DFT results

Compound & System & Functional & Remark & Log10 of the uptake rate on Cu(111) over that on SiO2 (150 °C) & Log10 of the uptake rate on Cu(111) over that on SiO2 (250 °C) & Log10 of the uptake rate on Cu(111) over that on SiO2 (350 °C) \\
\hline
pristine Cu(111) compared to a-SiO$_{2}$ with a surface OH density of 4.1 per nm² & initial uptake of tetrakis(dimethylamido)hafnium after the inhibitor butylphosphonic acid (100 Pa; a layer with a one-molecule gap in each cell wherever it stays), precursor gas at 10 Pa & transition-state theory on r2SCAN+rVV10 (no better than guessing on published processes) & this method missed its lab check on sticking probabilities; first steps on ideal surfaces, not a film's selectivity; one patch of a glass that a learned potential made; the slab has a lower form; this approach missed its lab check on selectivity; uptake on Cu(111) may be too low; uptake on SiO2 may be too high & -17.4 & -15.9 & -14.8 \\